Calculated properties

At the DFT (r2SCAN) level, the Na4SnSe4(001) surface (P-421c, #114) (10.9-Å-thick slab) shows an average nearest-neighbour interatomic distance of 2.706 Å, a film thickness (nucleus to nucleus) of 10.06 Å and a smallest interatomic separation of 2.520 Å.